First-principles data

BaCu2Se2(103) surface (I4/mmm, tetragonal) was studied in r2SCAN, where its surface formation energy equals 0.36 J/m^2.

Within r2SCAN, Nb4GeC3 (P63/mmc, hexagonal) is found to have a density of 7.78 g/cc, a formation energy ΔEcp relative to the most competing phases of 17 meV atom⁻¹, a cohesive energy Ec of 7.17 eV atom⁻¹ and a D(EF) of 0.40 per eV per atom.

Within r²SCAN+rVV10, GaSb15Br48(13-1) surface (Cm, monoclinic) is found to have a surface formation energy of 0.16 J/m^2.

Within r²SCAN+rVV10, Na24Er7LuBr48 (P-1) (remark: 4f moments left out) is found to have a magnetic moment of 0.00 Bohr magnetons per atom.